Simulation summary

B_i^{0} in TiCu2Ge (P4/mmm) (relative to the pure elements, supercell of 32 atoms) was studied in r2SCAN+D3(BJ)-ATM, where its formation energy equals 0.5 eV.